First-principles data

| Compound | Symmetry | System | Method | Remark | Result |
|---|---|---|---|---|---|
| LaNi3Si | P4mm, tetragonal | - | r²SCAN | - | DOS near E_F (about ±0.2 eV) 0.786 states/eV per atom; direction-averaged Drude plasma frequency 3.564 eV; in-plane Drude plasma frequency 3.528 eV; ħω_p,c 3.637 eV; ⟨ρλ⟩ (orientational average) 13.03 10⁻¹⁶ Ω m²; basal-plane ρλ 12.45 10⁻¹⁶ Ω m² |
| Ti2NbSi2 | P4/mbm, tetragonal | under uniaxial strain of +3% in the [110] direction, other dimensions fixed | OFR2 | - | DOS near E_F (about ±0.2 eV) 0.485 states/eV per atom; E_strain 13.11 meV atom⁻¹; applied uniaxial stress (σ > 0 for tension) 9.169 GPa |
| Ag3AsSe4 | P-43m | -1.6% biaxial strain in the (111) plane | MGGAC | - | DOS near E_F (about ±0.2 eV) 0.297 states/eV per atom |
| LaLuZrGa2 | I-4m2, tetragonal | 4 GPa | AM05 | - | DOS near E_F (about ±0.2 eV) 0.980 states/eV per atom |
| VNb4 | C2/m, monoclinic | - | SG4 | - | DOS near E_F (about ±0.2 eV) 1.524 states/eV per atom |
| B11 TiAu | P4/nmm | +3.38% shear strain between [110] and [001] | vdW-DF3-opt2 | - | DOS near E_F (about ±0.2 eV) 0.529 states/eV per atom; Fermi-surface average of v_F 4.116 10⁵ m/s; E_strain 5.687 meV atom⁻¹; stress in shear 3.211 GPa |
| ZrHfMo | I4mm, tetragonal | - | GGA-PBEsol | - | DOS near E_F (about ±0.2 eV) 1.496 states/eV per atom; Fermi-surface average of v_F 3.082 10⁵ m/s; direction-averaged Drude plasma frequency 5.176 eV; in-plane Drude plasma frequency 5.732 eV; ħω_p,c 3.829 eV; ⟨ρλ⟩ (orientational average) 6.934 10⁻¹⁶ Ω m² |
| Ti2Ru3IrAl2 | P4/mmm | - | OFR2 | - | DOS near E_F (about ±0.2 eV) 0.297 states/eV per atom |
| InAl2NAs2 | Cm | at 12 GPa | GGA-PBEsol | - | DOS near E_F (about ±0.2 eV) 0.110 states/eV per atom |
| Ti3Mo3Sb2 | R32, rhombohedral | - | HISS | - | DOS near E_F (about ±0.2 eV) 0.271 states/eV per atom |
| IrNiIn4 | P4/mmm, tetragonal | in the IrNiSn4 lattice | GGA-PBEsol | - | DOS near E_F (about ±0.2 eV) 0.474 states/eV per atom |
| WFe3Si2 | P4/mmm, tetragonal | -0.75% uniaxial strain parallel to [100] | revTPSS | - | DOS near E_F (about ±0.2 eV) 0.484 states/eV per atom |
| ScZnGaIn | Pmmm, orthorhombic | - | mBEEF | - | DOS near E_F (about ±0.2 eV) 0.305 states/eV per atom; Fermi-surface average of v_F 8.258 10⁵ m/s |
| Zr2AuAg | Pmmm, orthorhombic | - | HSE | doubtful: it relaxed to a cell whose proportions differ from the given one's by over 8% | DOS near E_F (about ±0.2 eV) 0.644 states/eV per atom; Fermi-surface average of v_F 6.388 10⁵ m/s |
| Ta2PtAl3 | P3m1, trigonal | - | vdW-DF-cx | - | DOS near E_F (about ±0.2 eV) 0.721 states/eV per atom |
| ZrTiN2 | R-3m, rhombohedral | - | GGA-PBEsol | - | DOS near E_F (about ±0.2 eV) 0.386 states/eV per atom; Fermi-surface average of v_F 6.923 10⁵ m/s; direction-averaged Drude plasma frequency 7.586 eV; in-plane Drude plasma frequency 7.484 eV; ħω_p,c 7.785 eV; ⟨ρλ⟩ (orientational average) 6.837 10⁻¹⁶ Ω m² |